DFT results

With DFT-r2SCAN, we obtain for Cu₂InSe₃ (Cc) an electric field gradient Vzz at In of 3.74 ×10²¹ V/m², an electric field gradient asymmetry η at the indium nucleus of 0.96, an In quadrupolar coupling constant CQ (absolute value) of 69.9 MHz and a highest pure quadrupole resonance frequency of indium of 10.7 MHz. With DFT-r2SCAN, we obtain for YMn₄Si₂ (Cmmm) a stiffness matrix element C11 of 188 GPa, a stiffness matrix element C12 of 83.3 GPa, a stiffness matrix element C13 of 26.9 GPa, a stiffness matrix element C22 of 174 GPa, a stiffness matrix element C23 of 47.5 GPa and a stiffness matrix element C33 of 193 GPa. Calculations on V₂AlB₆ (P6/mmm) with DFT-r2SCAN yield a vanadium 3d density of states at the Fermi energy per eV per vanadium atom of 0.83, an aluminum 3p density of states at the Fermi energy per eV per aluminum atom of 0.008 and a boron 2p density of states at the Fermi energy per eV per boron atom of 0.064. Calculations on CrRu5Si4 (P4/mmm) with DFT-r2SCAN yield a mean atoms-in-molecules (AIM) basin volume for Cr of 10.3 Å3, a mean atoms-in-molecules (AIM) basin volume for Ru of 15.5 Å3 and a mean atoms-in-molecules (AIM) basin volume for Si of 9.4 Å3. Calculations on Y₇RuS₅ (Cmc2₁) with DFT-HSE06 yield a calculated bandgap energy of 0.00 eV. Calculations on InPaV2O8 (I-4) with DFT-r2SCAN yield a Curie temp. of 36 K, a mean-field critical temperature of 44 K, a Curie-Weiss temperature θCW of 43 K, a magnon bandwidth of 32 meV, a Dsw of 95 meV Å² and an exchange stiffness parameter of 0.55 pJ/m. With DFT-r2SCAN, we obtain for PrBC (P2₁2₁2₁) (remark: 4f levels left out) a calculated bandgap energy of 0.00 eV. Calculations on K₂VCl₄F₂ (C2/m) with DFT-HSE06 yield a highest V on-site moment magnitude within atom-centered spheres of 0.76 μB.